DFT results

| formula | system | functional | remark | result |
|---|---|---|---|---|
| amorphous Ta50N32O18 | without spin, neighbours within 0.45 Å of the summed covalent radii | r2SCAN meta-GGA | a learned potential made the glass | mean number of Ta neighbours of N 4.98; mean number of Ta neighbours of O 3.62; mean number of N neighbours of Ta 3.20; mean number of O neighbours of Ta 1.29; mean number of Ta neighbours of Ta 10.62 |
| am-Ta4N5 | without spin, neighbours within 0.45 Å of the summed covalent radii | r2SCAN meta-GGA | a learned potential made the glass | mean number of Ta neighbours of N 4.38; mean number of N neighbours of Ta 5.47; mean number of Ta neighbours of Ta 9.60 |